Simulation summary

According to rev-vdW-DF2//r2SCAN+rVV10, the etch step (*O)3Si(OH) + H2O(g) + H2O(g) → (*O)2Si(OH)2 + *OH + H2O(g) (H2O breaking the Si-O back bond, with a second H2O as the proton's relay) on a-SiO2 with 4.1 surface OH sites per nm² (at the Si atom initially coordinated to four O atoms at 1.60, 1.63, 1.64 and 1.64 Å, breaking the 1.64 Å bond, 1.45 nm² supercell) (remark: not checked against measurements; a better way to the gas may need less; one patch of a glass that a learned potential made; one site of one small amorphous model; the surface is metastable, as it has a lower form) has a desorption energy of the gaseous product of 0.39 eV.